Calculations on the loss of one H atom from adsorbed CH3C(CH3)OH to the Ru(0001) surface, leaving CH3C(CH2)OH* and H* with rev-vdW-DF2 (remark: not checked against measurements) yield a reaction energy E_rxn, non-interacting separate adsorbates of -0.53 eV.